First-principles data

With r2SCAN, we obtain for a random solid solution of Sc0.5Sr0.5Ge (Cmcm) an energy of formation of -0.7 eV/atom.